First-principles data

crystal, symmetry, system, theory, remark, net spin moment of the cell [μB], largest spin moment on one atom [μB]
Ca4TiN4, "P-1, #2", "tantalum replacing titanium, sublattice concentration 1/4", DFT (PBEsol), doubtful, 0.109, 0.009
Rb2PdH6, "Fm-3m, #225", "neutral hydrogen vacancy, 36-atom simulation cell", MS-B86bl, -, 0.999, 0.347